Compound	Space group	Case	Functional	Result
ordered CdSe0.25S0.75	Pmn21	Cl interstitial	r2SCAN, against HSE06's band edges	defect's donor level, below the conduction-band bottom 1.02 eV; defect's acceptor level, above the valence-band top 1.06 eV; defect's deepest level, from the nearer band edge 0.98 eV
HfGa5La3O14	P321	Cu interstitial	r2SCAN, against HSE06's band edges	defect's donor level, below the conduction-band bottom 1.16 eV; defect's deepest level, from the nearer band edge 2.08 eV; defect's acceptor level, above the valence-band top 4.42 eV
beta-germanium(IV) sulfide	-	substitutional Sb on the Ge site	r2SCAN+rVV10, against HSE06's band edges	defect's donor level, below the conduction-band bottom 1.87 eV; defect's acceptor level, above the valence-band top 2.14 eV; defect's deepest level, from the nearer band edge 1.60 eV; peak of the defect's emission 1.19 eV; defect's classical barrier to capture 0.51 eV
Zr3N4	Pnma	As on Zr's site	r2SCAN, against HSE06's band edges	defect's donor level, below the conduction-band bottom 0.95 eV; defect's acceptor level, above the valence-band top 1.08 eV; defect's deepest level, from the nearer band edge 0.95 eV
zinc-blende gallium(III) nitride	-	Ni interstitial	r2SCAN, against HSE06's band edges	defect's donor level, below the conduction-band bottom 1.04 eV; defect's deepest level, from the nearer band edge 1.04 eV
Cd2Ge2AsP3	C2	interstitial Mg	r2SCAN, against HSE06's band edges	defect's donor level, below the conduction-band bottom 0.22 eV; defect's deepest level, from the nearer band edge 0.22 eV
HfO2	Pca21	interstitial Pd	r2SCAN, against HSE06's band edges	defect's donor level, below the conduction-band bottom 3.30 eV; defect's acceptor level, above the valence-band top 4.74 eV; defect's deepest level, from the nearer band edge 2.78 eV
IrSc3O6	R-3	Mg interstitial	r2SCAN, against HSE06's band edges	defect's donor level, below the conduction-band bottom 2.41 eV; defect's acceptor level, above the valence-band top 1.46 eV; defect's deepest level, from the nearer band edge 1.76 eV